{"formula": "Pb4CdS4Te", "sg": "I4/m", "xc": "sX-LDA", "calculated smallest direct gap [eV]": 1.177}
{"formula": "Ta2Mg2O7", "sg": "Fd-3m", "xc": "r²SCAN", "calculated smallest direct gap [eV]": 3.459}
{"formula": "SrKGeO3F", "sg": "P-6m2", "xc": "HSE06@PBE", "calculated smallest direct gap [eV]": 4.475}
{"formula": "Rb5CuAs2", "sg": "R-3m", "xc": "HSE12s", "calculated smallest direct gap [eV]": 1.338}
{"formula": "high-pressure clinoenstatite (MgSiO3)", "case": "+3.6% shear strain between [001] and [010]", "experimental value": "unstrained MgSiO3 (enstatite, Pbca): band gap 8.8 eV (300 K, normal-incidence specular reflectance)", "xc": "HSE", "calculated smallest direct gap [eV]": 6.793, "energy relative to the unstrained cell [meV/atom]": 3.926, "shear stress [GPa]": 3.452}
{"formula": "B2Cl3I3", "sg": "P-6", "case": "at 0.5 GPa", "xc": "HSE06+D3", "calculated smallest direct gap [eV]": 3.863}
{"formula": "NaCs3Te4", "sg": "Immm", "case": "+0.8% uniaxial strain along [001]", "xc": "GGA-PBEsol", "remark": "doubtful: the gap is so narrow that the bands may be crossed or inverted", "calculated smallest direct gap [eV]": 0.662}
{"formula": "LuSiO", "sg": "R-3m", "xc": "r²SCAN", "calculated smallest direct gap [eV]": 1.273}